DFT results

crystal; symmetry; system; theory; remark; result
Cu; C2/m; substitutional Pt (site 1 of 2), site fraction 1/27; BEEF-vdW; doubtful: it includes the strain energy of another functional's geometry; energy of substitution -0.6 eV
Sn2GeSi2; C2/m; (100) surface, 10.4 Å film, hydrogen-capped; hybrid DFT (HSE06); -; conduction band minimum below the vacuum level 3.7 eV
SrCa2Mg2Ga2; R-3m; -; PET-OMat-S (machine-learned potential); -; "arithmetic mean of the Voigt and Reuss shear moduli 19.73 GPa; Young's modulus E in the Hill approximation 47.80 GPa; second-order elastic constant C11 65.58 GPa; second-order elastic constant C12 22.15 GPa; second-order elastic constant C13 12.14 GPa; second-order elastic constant C33 37.34 GPa"
α-CTa₂; -; neutral B interstitial defect, supercell size: 27 atoms; DFT (PBEsol); -; density of states within about 0.4 eV of the Fermi energy 0.290 states/eV per atom